Calculated properties

Q: What does HISS give for a Si dangling bond (backed by three Si, a model of the Pb1 centre) near the interface of Si(001)/SiO₂ interface (0.6 Å into the Si from interface 2, total charge 0, reaction: Si-H + H2S → Si-SH + H2) (remark: one path at one site in one model; the reactants have a lower arrangement; not checked against measurements)?
A: The ΔE_IS relative to a lone neutral passivated DB and H₂S gas is 1.10 eV.